Computed values

| Compound | Symmetry | System | Theory | Remark | Result |
|---|---|---|---|---|---|
| monoclinic HfO2 | - | Co substitutional on Hf (Co_Hf), total magnetic moment 5 μB for q = 0 and 4 μB for q = -1 | HISS | the same atoms are lower as another defect; such values missed their lab check | vertical transition energy for radiative electron capture, initial charge state 0 3.72 eV; vertical optical ionization energy, electron to the conduction band, initial charge state -1 6.57 eV |
| beta-Si3N4 | P63/m | As on N's site, on the N site with 3 Si neighbours at a mean 1.73 Å, net spin 0 μB at charge +2 and 1 μB at charge +1 | HISS | one charge is never the lowest (negative U); such values missed their lab check | vertical transition energy for radiative electron capture, initial charge state +2 2.44 eV; vertical optical ionization energy, electron to the conduction band, initial charge state +1 5.90 eV; photon energy of vertical emission on hole capture at charge +1, if radiative 0.72 eV; E_opt (vertical), hole photoionization to the valence band from charge +2 4.18 eV |
| Si | - | As-C pair (As_Si–C_i), total magnetic moment 1 μB for q = 0 and 0 μB for q = -1 | HSE06 | it has rearranged away from the named sites; such energies were too low in their lab check | vertical transition energy for radiative electron capture, initial charge state 0 0.22 eV; vertical optical ionization energy, electron to the conduction band, initial charge state -1 0.41 eV; photon energy of vertical emission on hole capture at charge -1, if radiative 0.73 eV; E_opt (vertical), hole photoionization to the valence band from charge 0 0.92 eV |
| HfZrO4 | Pc | vacancy of O, on the O site with 2 Hf + 2 Zr neighbours at a mean 2.19 Å, net spin 1 μB at charge +1 and 0 μB at charge 0, in a metastable form at charge +1 | r²SCAN | such energies were too low in their lab check | vertical transition energy for radiative electron capture, initial charge state +1 0.53 eV; vertical optical ionization energy, electron to the conduction band, initial charge state 0 2.31 eV |
| low quartz (SiO2) | - | Bi substitutional on Si (Bi_Si), total magnetic moment 0 μB for q = +1 and 1 μB for q = 0 | HISS | such values missed their lab check | vertical transition energy for radiative electron capture, initial charge state +1 4.68 eV; vertical optical ionization energy, electron to the conduction band, initial charge state 0 7.69 eV; photon energy of vertical emission on hole capture at charge 0, if radiative 1.28 eV; E_opt (vertical), hole photoionization to the valence band from charge +1 4.30 eV |
| 4H-SiC | - | interstitial Ti (Ti_i), total magnetic moment 3 μB for q = +1 and 2 μB for q = 0 | DD-r2SCAN | the spin is unsure; such values missed their lab check | vertical transition energy for radiative electron capture, initial charge state +1 0.24 eV; vertical optical ionization energy, electron to the conduction band, initial charge state 0 0.81 eV; photon energy of vertical emission on hole capture at charge 0, if radiative 2.70 eV; E_opt (vertical), hole photoionization to the valence band from charge +1 3.26 eV |